DFT results

Calculations on Sc4Mg3Bi (C2/m) with DFT-r2SCAN yield a magnetic moment of 0.00 μB/atom. With DFT-r2SCAN, we obtain for V4Mn5Zn (P4/mmm) a magnetic moment of 0.00 μB/atom. Calculations on Pd7Pt5 (Cm) with DFT-r2SCAN yield a magnetic moment of 0.35 μB/atom. Calculations on FeGa2S4 (I-4) with DFT-r2SCAN yield a magnetic moment of 0.00 μB/atom. With r2SCAN+rVV10, we obtain for Ba2RhPt (R3m) a magnetic moment of 0.15 μB/atom. With DFT-r2SCAN, we obtain for Y5Zr (Amm2) a magnetic moment of 0.42 μB/atom. Calculations on K3Pu2HfSe6 (C2/m) with r2SCAN+rVV10 yield a magnetic moment of 0.92 μB/atom. With r2SCAN+U, we obtain for Fr3WF8 (I-42m) a magnetic moment of 0.08 μB/atom. Calculations on Cr2SiO6 (Pnnm) with r2SCAN+U yield a magnetic moment of 0.44 μB/atom. With r2SCAN+U, we obtain for K2SrV3F12 (C2/m) a magnetic moment of 0.39 μB/atom. With DFT-r2SCAN, we obtain for La2ScIn2 (C2/m) a magnetic moment of 0.06 μB/atom. With DFT-r2SCAN, we obtain for CoNi2Pt6 (Fmmm) a magnetic moment of 0.69 μB/atom. Calculations on LiTlCo2F8 (Cmmm) with r2SCAN+U yield a magnetic moment of 0.00 μB/atom. Calculations on Ti4Fe5Zn (P4/mmm) with DFT-r2SCAN yield a magnetic moment of 0.52 μB/atom. With DFT-r2SCAN, we obtain for CrCoIr6 (P4/mmm) a magnetic moment of 0.20 μB/atom. With DFT-r2SCAN, we obtain for ScCoNi2C (P4/mmm) a magnetic moment of 0.36 μB/atom. With r2SCAN+rVV10, we obtain for Cu2AlBr6 (Ibam) a magnetic moment of 0.11 μB/atom. Calculations on VRh3Pt2 (Cmmm) with DFT-r2SCAN yield a magnetic moment of 0.00 μB/atom. Calculations on Mn2F7 (C2/c) with r2SCAN+U+rVV10 yield a magnetic moment of 0.00 μB/atom. With r2SCAN+U+rVV10, we obtain for CrH2Cl6 (C2/c) a magnetic moment of 0.22 μB/atom. With r2SCAN+rVV10, we obtain for NpI2Cl3 (Imm2) a magnetic moment of 0.00 μB/atom. With r2SCAN+U, we obtain for Ac2NiCoO6 (R-3) a magnetic moment of 0.30 μB/atom. With r2SCAN+U+rVV10, we obtain for Cs2AgCrI6 (Fm-3m) a magnetic moment of 0.00 μB/atom. Calculations on Fr2MoI6 (Fm-3m) with r2SCAN+U+rVV10 yield a magnetic moment of 0.00 μB/atom. With r2SCAN+U, we obtain for Sr3CaCu4O8 (Pmmm) a magnetic moment of 0.00 μB/atom. Calculations on Yb4Ru7Sb6 (Im-3m) with DFT-r2SCAN yield a magnetic moment of 0.22 μB/atom. Calculations on Sr3MnTiO7 (I4mm) with r2SCAN+U yield a magnetic moment of 0.00 μB/atom. Calculations on Hg2VF8 (C2/m) with r2SCAN+U yield a magnetic moment of 0.00 μB/atom. With DFT-r2SCAN, we obtain for La6AgAu (I4/mmm) a magnetic moment of 0.00 μB/atom. Calculations on ScCrO2Cl2 (Pmm2) with r2SCAN+U+rVV10 yield a magnetic moment of 0.50 μB/atom. Calculations on FePd3Cu2 (P4/mmm) with DFT-r2SCAN yield a magnetic moment of 0.66 μB/atom. With DFT-r2SCAN, we obtain for Sr2GaRuO6 (C2/m) a magnetic moment of 0.00 μB/atom.